First-principles data

According to r2SCAN, CaBi2O4 (space group Imma) has a pressure coefficient of the band gap dE_g/dP of 0.5 meV/GPa, a calculated derivative of the band gap with respect to ln V of -0.05 eV, a calculated V(∂Eg^dir/∂V) of -0.14 eV and an incompressibility K of 110 GPa.
According to r2SCAN, BiGa2AlO6 (space group C2/c) has a pressure coefficient of the band gap dE_g/dP of -26.2 meV/GPa, a calculated derivative of the band gap with respect to ln V of 1.80 eV, a calculated V(∂Eg^dir/∂V) of 1.80 eV and an incompressibility K of 68.8 GPa.
According to r2SCAN, CuZnPdO4 (space group Imma) has a pressure coefficient of the band gap dE_g/dP of -5.3 meV/GPa, a calculated derivative of the band gap with respect to ln V of 0.89 eV, a calculated V(∂Eg^dir/∂V) of 0.52 eV, a d(log moment)/d(log volume) of 0.02 and an incompressibility K of 168 GPa.
According to r2SCAN, SrMnSbF (space group P4/nmm) has a pressure coefficient of the band gap dE_g/dP of -19.4 meV/GPa, a calculated derivative of the band gap with respect to ln V of 0.95 eV, a calculated V(∂Eg^dir/∂V) of 1.02 eV, a d(log moment)/d(log volume) of 0.25 and an incompressibility K of 49.3 GPa.